Calculated properties

Task: estimate the optB88-vdW result for ZrSiNbN3 [P3m1].
Answer: density of states within about 0.2 eV of the Fermi level 0.283 states/eV per atom